{"formula": "transition state of the gas-phase protolysis Nb((CH3)3CN)(N(CH3)2)3 + (CH3)2NNH2 → Nb(CH3N(CH3)NH)((CH3)3CN)(N(CH3)2)2 + HN(CH3)2", "case": "singlet reaction channel", "xc": "ωB97X-D3(BJ)", "H-N distance (forming bond) [Å]": 1.39, "H-N Mayer bond order (forming bond)": 0.35}
{"formula": "the transition state of the gas-phase addition RuOF4 + N2H4 → Ru(NH2NH)(OH)F4", "case": "singlet path", "xc": "ωB97X-D3(BJ)", "remark": "spin-contaminated", "H-N distance (breaking bond) [Å]": 1.84, "H-N Mayer bond order (breaking bond)": 0.08, "Ru-N distance (forming bond) [Å]": 2.83, "Ru-N Mayer bond order (forming bond)": 0.19, "H-O distance (forming bond) [Å]": 1.00, "H-O Mayer bond order (forming bond)": 0.84}
{"formula": "transition state of the gas-phase silylation Sc(Me-amd)3 + SiH4 → Sc(Me-amd)2(SiH3) + HMe-amd", "case": "singlet path; HMe-amd: N,N'-dimethylacetamidine, Me-amd: N,N'-dimethylacetamidinate", "xc": "ωB97X-D3(BJ)", "H-N distance (forming bond) [Å]": 1.28, "H-N Mayer bond order (forming bond)": 0.34}